Calculated properties

crystal	method	remark	E<sub>TS</sub> − E<sub>free</sub> atom for penetration through the sheet [eV]
one K atom on free-standing pristine monolayer 1T-ZrS2	rev-vdW-DF2 on r2SCAN+rVV10 geometries	the same calculation in r2SCAN+rVV10 missed its lab check; may not be converged	2.97
Cr single atom on pristine 1T-phase HfSe<sub>2</sub> monolayer, free-standing	rev-vdW-DF2 on r2SCAN+rVV10 geometries	the same calculation in r2SCAN+rVV10 missed its lab check; may not be converged	-0.07